DFT results

orthorhombic Cu2GeSTe2 in Imm2, (100) face, 6.2 Å thick film
functional: r²SCAN+SOC
remark: doubtful: it includes the strain energy of another functional's geometry
surface energy: 0.36 J/m2

orthorhombic Pd7SnP2 in Fmmm, (110) face, 4.0 Å thick film
functional: r²SCAN
surface energy: 1.20 J/m2

cubic MgRhCuSn in F-43m, (110) face, 6.7 Å thick film
functional: PBEsol
surface energy: 1.10 J/m2

monoclinic InGa2BAs4 in Cm, (010) face, 3.9 Å thick film
functional: HSE06
surface energy: 0.38 J/m2